When ordered BiSeI₀.₅Br₀.₅ (Pm) (uniaxial strain ε = +0.8% along [001]) is calculated with rVV10, the lowest zone-centre optic mode frequency (negative when imaginary) is 37.50 cm⁻¹.